Computed values

crystal & space group & system & functional & remark & energy relative to the P$\bar{6}$m2 ordering with 0% unlike pairs [meV atom⁻¹] \\
\hline
MoSeTe & #186 & - & PBE+D3(BJ) & - & -6.600 \\
WSeTe & P-6m2 & P-6m2 order with 7% unlike pairs & r²SCAN & doubtful: it includes the strain energy of another functional's geometry & -0.570 \\
TiSSe & #164 & - & PBEsol & doubtful: it includes the strain energy of another functional's geometry & 0.540 \\
2H-WSSe & - & - & GFN1-xTB (tight binding) & - & 3.746 \\
GeSiC2 & Amm2 & - & LDA & doubtful: it includes the strain energy of another functional's geometry & -28.94 \\